Calculated properties

| compound | space group | functional | result | experiment |
|---|---|---|---|---|
| La8Pt3Te5 | R-3m | DFT-r2SCAN | calculated density 7.54 g/cm3; energy above the convex hull of competing phases 21 meV atom⁻¹; cohesive energy E_c 5.35 eV per atom; electronic DOS g(E_F) 0.70 per eV per atom | - |
| Ta2O3N | Pn-3m | DFT-PBEsol | calculated density 11.63 g/cm3; energy above the convex hull of competing phases 366 meV atom⁻¹; electronic DOS g(E_F) 0.60 per eV per atom | - |
| Rb2AgAsSe4 | Fddd | r2SCAN+rVV10 | calculated density 4.44 g/cm3; energy above the convex hull of competing phases 22 meV atom⁻¹; cohesive energy E_c 3.02 eV per atom | - |
| Rb7Na3Er4GeF24 | R3 | r2SCAN+rVV10 | calculated density 4.64 g/cm3; energy above the convex hull of competing phases 64 meV atom⁻¹ | - |
| double perovskite Ba2NiWO6 | - | r2SCAN+U | calculated density 7.70 g/cm3; energy above the convex hull of competing phases -31 meV atom⁻¹ | - |
| Li2YZr2N4 | R-3m | DFT-PBEsol | calculated density 5.59 g/cm3; energy above the convex hull of competing phases 5 meV atom⁻¹; electronic DOS g(E_F) 0.12 per eV per atom | - |
| Nb2MoPb5Te2 | P4/mmm | r2SCAN+rVV10 | calculated density 9.95 g/cm3; energy above the convex hull of competing phases 104 meV atom⁻¹; cohesive energy E_c 4.13 eV per atom; electronic DOS g(E_F) 0.58 per eV per atom | - |
| SiO2 | Ibam | DFT-r2SCAN | calculated density 2.57 g/cm3; energy above the convex hull of competing phases -386 meV atom⁻¹; cohesive energy E_c 6.47 eV per atom | SiO2 (hexagonal quartz-like): density 2.65 g/cm³; SiO2 (α-quartz, P3221): cohesive energy 1859 kJ/mol (298 K, enthalpy of atomisation from thermochemical data) |
| Ag2GeTe2Se | Cmc21 | r2SCAN+rVV10 | calculated density 5.98 g/cm3; energy above the convex hull of competing phases 44 meV atom⁻¹; cohesive energy E_c 3.10 eV per atom | - |
| ordered Ta0.5Nb2.5Sn | P4_2/mcm | DFT-r2SCAN | calculated density 9.84 g/cm3; energy above the convex hull of competing phases -1 meV atom⁻¹; cohesive energy E_c 6.04 eV per atom; electronic DOS g(E_F) 1.16 per eV per atom | - |
| Zr4Ni2N | Fd-3m | DFT-r2SCAN | calculated density 7.29 g/cm3; cohesive energy E_c 6.11 eV per atom; electronic DOS g(E_F) 0.63 per eV per atom | - |
| Na4CdP2 | Pmn21 | r2SCAN+rVV10 | calculated density 2.60 g/cm3; energy above the convex hull of competing phases 38 meV atom⁻¹; cohesive energy E_c 2.27 eV per atom | - |
| Ti2VAl5B16 | P6/mmm | DFT-r2SCAN | calculated density 3.76 g/cm3; energy above the convex hull of competing phases 24 meV atom⁻¹; cohesive energy E_c 5.84 eV per atom; electronic DOS g(E_F) 0.19 per eV per atom | - |
| InSn2Sb | R3m | DFT-r2SCAN | calculated density 5.56 g/cm3; energy above the convex hull of competing phases 25 meV atom⁻¹; cohesive energy E_c 2.97 eV per atom; electronic DOS g(E_F) 0.00 per eV per atom | - |
| Cs2HgSiTe4 | I-42m | r2SCAN+rVV10 | calculated density 5.54 g/cm3; energy above the convex hull of competing phases 6 meV atom⁻¹; cohesive energy E_c 2.80 eV per atom | - |
| InAl4As5 | I-4m2 | r2SCAN+rVV10 | calculated density 4.18 g/cm3; energy above the convex hull of competing phases 9 meV atom⁻¹; cohesive energy E_c 3.84 eV per atom | - |
| Ti3Ir2ZnC | Fd-3m | DFT-PBEsol | calculated density 10.77 g/cm3; energy above the convex hull of competing phases 82 meV atom⁻¹; electronic DOS g(E_F) 0.52 per eV per atom | - |
| TiNbO4 | Pc | r2SCAN+U | calculated density 4.96 g/cm3 | - |
| MgCu2 | P6_3/mmc | DFT-r2SCAN | calculated density 5.97 g/cm3; energy above the convex hull of competing phases -56 meV atom⁻¹; cohesive energy E_c 3.29 eV per atom; electronic DOS g(E_F) 0.36 per eV per atom | MgCu2 (Fd-3m): density 5.76 g/cm³ (single crystal, 298 K) |
| YHf3O3N3 | R-3 | DFT-r2SCAN | calculated density 8.94 g/cm3; energy above the convex hull of competing phases 65 meV atom⁻¹; cohesive energy E_c 7.37 eV per atom | - |
| Rb4Ag3O2 | P321 | r2SCAN+rVV10 | calculated density 4.76 g/cm3; energy above the convex hull of competing phases 206 meV atom⁻¹; cohesive energy E_c 2.60 eV per atom; electronic DOS g(E_F) 0.47 per eV per atom | - |
| YTc6Si2 | I4/mmm | r2SCAN+rVV10 | calculated density 8.65 g/cm3; cohesive energy E_c 6.37 eV per atom; electronic DOS g(E_F) 0.644 per eV per atom | - |
| AlSi2ON3 | P21/m | DFT-r2SCAN | calculated density 3.11 g/cm3; energy above the convex hull of competing phases 66 meV atom⁻¹; cohesive energy E_c 6.04 eV per atom | AlSi2ON3 (β, P63/m): density 3.112 g/cm³ (calculated from lattice parameters) |
| Sn2GeRuS4 | P1 | DFT-r2SCAN | calculated density 5.18 g/cm3; energy above the convex hull of competing phases 39 meV atom⁻¹; cohesive energy E_c 4.03 eV per atom | - |